Calculated properties

Compound  Space group  Method  Remark  Highest Γ-point phonon frequency [1/cm]
SrCuCrS3  P21/m  r2SCAN meta-GGA  without LO-TO splitting  320
KP4N7  Pnma  r2SCAN meta-GGA  without LO-TO splitting  1349
CaAl12O19 (calcium aluminum oxide)  P63mc  r2SCAN meta-GGA  without LO-TO splitting  893
PbCuAsO4  P-1  r2SCAN meta-GGA  without LO-TO splitting  821
Sr2GaTaO6 (strontium gallium tantalum oxide)  I4/m  r2SCAN meta-GGA  without LO-TO splitting  854
CsRbVS3  C2/m  r2SCAN+rVV10  without LO-TO splitting  497
langbeinite-type Rb2Cd2(SO4)3  -  r2SCAN meta-GGA  without LO-TO splitting  1209
NaLa(CO3)2  Pmc21  r2SCAN meta-GGA  without LO-TO splitting  1505
CuFeP2O7  P1  PBEsol+U  without LO-TO splitting  1080
Ba4ZrN4  P-1  r2SCAN meta-GGA  without LO-TO splitting  650
K2(OH)Br  P21/m  r2SCAN meta-GGA  without LO-TO splitting  3763
CrGeSe3  R-3  r2SCAN+rVV10  without LO-TO splitting  332
IrSbS4  C2/m  r2SCAN+rVV10  without LO-TO splitting  365
Mg2ScNbO6 (magnesium scandium niobium oxide)  R3  r2SCAN meta-GGA  without LO-TO splitting  772
K4Ru(NO2)6  R-3  r2SCAN meta-GGA  without LO-TO splitting  1402
NdP5 (neodymium phosphide)  P21/m  r2SCAN meta-GGA  without LO-TO splitting  501